Calculated properties

crystal & case & method & remark & result \\
\hline
P42/nmc tetragonal ZrO$_{2}$ containing 6.25% titanium on the metal sites & polar-phase (001) in-plane lattice, ε$_{∥}$ = -2%, this phase in its lowest-energy epitaxial orientation, single quasirandom Zr$_{30}$Ti$_{2}$O$_{64}$ supercell & HSE06 on r²SCAN+rVV10 geometries & not checked against measurements & top of the occupied states relative to that of the polar orthorhombic Pca2_1 film, anion-aligned -0.15 eV; conduction-band-minimum shift from the polar Pca21 film's value, anion-aligned 0.30 eV \\
Rh(acac)(cod) adsorbed on Rh(111) precovered with 3.8 NH per nm² & 1.57 nm² cell, acac: acetylacetonate, cod: 1,5-cyclooctadiene & rev-vdW-DF2 & - & nearest-neighbour distance from adsorbate Rh to surface Rh 3.05 Å; minimum bond length from adsorbed-species carbon to surface rhodium 2.14 Å; minimum bond length from adsorbed-species oxygen to surface rhodium 2.10 Å; r$_{max}$(C–C), adsorbate-internal bonds 1.54 Å; Rh-O bond length of the adsorbed species 2.10 Å; r$_{max}$(C–O), adsorbate-internal bonds 1.39 Å \\
adsorbate-free Ru (0001) facet & F atom (bonded to Si, and to Ru of the surface) of intact adsorbed SiMe3F, coverage 0.99 × 10¹⁴ cm⁻² & r²SCAN ΔSCF on r²SCAN+rVV10 geometries & not checked against measurements; at best metastable, as a reacted form is lower & core-level F 1s binding-energy shift (relative to F bonded to Si in gaseous SiMe3F, after adding the adsorbate-free surface's work function) -0.81 eV; initial-state part of the F 1s shift (relative to F bonded to Si in gaseous SiMe3F, after adding the adsorbate-free surface's work function) 1.86 eV; final-state (screening) part of the F 1s shift (relative to F bonded to Si in gaseous SiMe3F, after adding the adsorbate-free surface's work function) -2.67 eV \\
amorphous InGaZnO4 of low density (5.24 g/cm³) & O atom (bonded to 1 Ga and 2 Zn at 1.82 to 1.88 Å), defect-free, quenched sample 1 & DFT (r2SCAN) & such values missed their lab check; a learned potential made the glass & C_Q(¹⁷O) 4.76 MHz; asymmetry parameter of the nuclear quadrupole interaction 0.14 \\